Calculated properties

Formula, System, Method, Remark, Result
HfO2/nitrided SiO2/Si(001), Si atom (bonded to 4 Si at 2.35 to 2.40 Å; 1.6 Å into the Si from the Si/SiO2 interface at the channel's upper face) in a stack, HSE, one small model of the interface, IAO atomic charge of silicon in the electronic ground state -0.15 e
Al vacancy at the 180° domain wall on (10-10) in wurtzite AlN, "the zigzag inversion boundary IDB*, charge -3, one defect per 93 Å² of wall, wall moving held flat", HSE06 on r2SCAN+rVV10 geometries, not checked against measurements, intrinsic domain-wall motion barrier (no defect) for the same wall area 3.071 eV
BH2Br* → BH2* + Br* on W(110), -, RPBE//rev-vdW-DF2, -, "transition-state energy relative to the adsorbed reactant 0.06 eV; transition-state level on the energy profile, with the gas-phase reactant as zero -2.25 eV"
"the aqueous conversion of [Ba(NH3)(H2O)8]²⁺ (capped square antiprismatic, singlet) to [Ba(NH3)(H2O)7]²⁺ (square antiprismatic, singlet)", balanced by liquid water, LC-ωPBE-D3(BJ)/SMD//B3LYP-D4 with no outer waters, not checked against measurements, ΔG⦵ at 25 °C -15.4 kJ mol⁻¹
magnesium–titanium neutral-atom pair in isolation, "lowest electronic state found, spin-unrestricted", scalar-relativistic CCSD(T), unlike r2SCAN's, number of spin-up minus spin-down electrons with the atoms 1.4 Å apart 0.00; number of spin-up minus spin-down electrons with the atoms 1.5 Å apart 0.00; number of spin-up minus spin-down electrons with the atoms 1.6 Å apart 0.00
m-HfO2, "Ti–vacancy defect pair (Ti(Hf)–Va(O)), charge +1, spin 1/2, on the O site with 3 Hf at a mean 2.08 Å, about C1 symmetry, nucleus: Ti with 6 O at 1.96 to 2.28 Å, part of the defect and with the most spin", r2SCAN on HSE06 geometries, "transition-metal guests' couplings missed their lab check; much of the isotropic part may be the PAW potential's error; the orbital term is left out, and may be large; in a test radical the isotropic part was over 25% off the all-electron value", isotropic hyperfine parameter a for ⁴⁷Ti -2.39 MHz
Si28B6P4O75 model of BPSG with three B and two P for every 14 Si, "reaction P-O + H2 → P-H + H-O of one molecule with one P-O bond, mean over 3 typical bonds", r2SCAN+rVV10, "barely checked against measurements; the glass is a bond-switching model; probably about 0.2 eV too low, to judge by coupled cluster on molecules; the H passes by way of another atom; at some sites a higher saddle may lie on the way", transition state energy ETS (referenced to the free gas and pristine glass) 2.15 eV; ETS − E(lowest state of the molecule beside the bond) 2.13 eV
bare Ru(0001), "reaction Hf(OtBu)4 → Hf(OtBu)3* + OtBu* (Hf(OtBu)4 = tetrakis(tert-butoxo)hafnium) at a full inhibitor layer of acetic acid (bound by AcOH → C2H3O2* + ½ H2; 7.6 per nm²), 1.57 nm² cell, gas at 10 Pa", transition-state theory on optB88-vdW//r2SCAN+rVV10, "not checked against measurements; a surface atom is drawn up, over an unknown barrier; from a constrained structure, not a true saddle; the inhibitors move aside, over an unknown barrier; with estimated vibrations", log10(k/s⁻¹) from the adsorbed state at 250 °C -57.1